Computed values

Calculations on the Cd_Ga-V_Ga complex in α-gallium nitride (net spin 2 μB at charge +2 and 1 μB at charge +1) with HSE06 (remark: the same atoms are lower as another defect; the carrier changes its orbital on the way; such barriers missed their lab check, and real ones can be far lower) yield an E_b (Marcus), electron capture, q = +2 of 1.63 eV, a classical hole capture barrier at charge +1 from the configuration coordinate diagram of 0.01 eV and a Marcus hole-capture barrier, q = +1 of 0.01 eV.

Calculations on C_O in hexagonal lanthanum oxide (net spin 0 μB at charge +6 and 1 μB at charge +5, in a metastable form at charge +5) with HISS (remark: it has rearranged away from the named sites; one charge is never the lowest (negative U); an unsure charge correction; one vibration describes it poorly; the host also self-traps holes; such barriers missed their lab check, and real ones can be far lower) yield a Marcus hole-capture barrier, q = +5 of 1.18 eV.

Calculations on Os_Ti in rutile titanium dioxide (space group P4₂/mnm, No. 136) (net spin 2 μB at charge 0 and 1 μB at charge -1) with HSE06 (remark: the carrier changes its orbital on the way; depends on the cell's size; such barriers missed their lab check, and real ones can be far lower) yield an E_b (Marcus), electron capture, q = 0 of 0.00 eV.

Calculations on Ga_P in zinc-blende gallium phosphide (net spin 2 μB at charge 0 and 1 μB at charge -1) with HSE06 (remark: the spin is unsure; the carrier changes its orbital on the way; such barriers missed their lab check, and real ones can be far lower) yield an E_b (Marcus), electron capture, q = 0 of 1.16 eV and a Marcus hole-capture barrier, q = -1 of 0.31 eV.

Calculations on La on Hf's site in HfO2 (space group Pca21) (net spin 3 μB at charge +2 and 2 μB at charge +1) with HISS (remark: the same atoms are lower as another defect; the spin is unsure; the carrier changes its orbital on the way; such barriers missed their lab check, and real ones can be far lower) yield a Marcus hole-capture barrier, q = +1 of 0.06 eV.

With HSE06, we obtain for Pd_Zr in m-zirconia (net spin 1 μB at charge -1 and 0 μB at charge -2, in a metastable form at charge -1) (remark: the carrier changes its orbital on the way; the host also self-traps holes; such barriers missed their lab check, and real ones can be far lower) a Marcus hole-capture barrier, q = -2 of 0.09 eV.

With HSE06, we obtain for As_O in B4 zinc oxide (net spin 1 μB at charge +2 and 2 μB at charge +1, in a metastable form at charge +2) (remark: one charge is never the lowest (negative U); a lower electronic state was found; such barriers missed their lab check, and real ones can be far lower) an E_b (Marcus), electron capture, q = +2 of 1.15 eV, a classical hole capture barrier at charge +1 from the configuration coordinate diagram of 0.02 eV and a Marcus hole-capture barrier, q = +1 of 0.03 eV.

With HISS, we obtain for the V_C-Hᵢ complex in 4H-silicon carbide (space group P6₃mc, No. 186) (on the hexagonal site of C, net spin 0 μB at charge +3 and 1 μB at charge +2, in a metastable form at charge +3) (remark: one charge is never the lowest (negative U); other motions may carry the capture; one vibration describes it poorly; such barriers missed their lab check, and real ones can be far lower) an E_b (Marcus), electron capture, q = +3 of 1.03 eV.